DFT results

- Sc5CoGa4 in P4/mmm: DFT-HSE06 (remark: doubtful: it includes the strain energy of another functional's geometry) formation energy -0.64 eV/atom
- zirconium chromium arsenide (Zr$_6$CrAs$_2$) in P$\bar{6}$2m: DFT-r2SCAN formation energy -0.64 eV/atom
- GeHfO$_8$Sn$_2$ in Cmmm: DFT-r2SCAN formation energy -2.34 eV/atom
- MgGeIn2O5 in P3m1: DFT-HSE06 (remark: doubtful: it includes the strain energy of another functional's geometry) formation energy -1.48 eV/atom
- AlGa$_4$InN$_8$Y$_2$ in Amm2: DFT (LDA) (remark: doubtful: it includes the strain energy of another functional's geometry) formation energy -0.90 eV/atom
- scandium nickel aluminum oxide (Sc$_2$NiAlO$_6$) in R3: optB88-vdW (remark: doubtful: it includes the strain energy of another functional's geometry) formation energy -3.00 eV/atom
- lutetium gallium chloride (LuGaCl$_6$) in C2: r2SCAN+D3(BJ) formation energy -1.95 eV/atom
- Pb5STe4 in R-3m: DFT-PBEsol formation energy -0.40 eV/atom
- UPdPt4 in F-43m: DFT-r2SCAN formation energy -0.60 eV/atom
- C14H10N4Se4 in P-1: HSE06+D3(BJ) (remark: doubtful: it includes the strain energy of another functional's geometry) formation energy 0.18 eV/atom
- Al$_2$Fe$_2$Ir$_2$MnTi in I$\bar{4}$: rMS-RPBEl (remark: doubtful: it includes the strain energy of another functional's geometry) formation energy -0.59 eV/atom
- Hf4CoSe8 in C2/m: DFT-PBEsol formation energy -1.17 eV/atom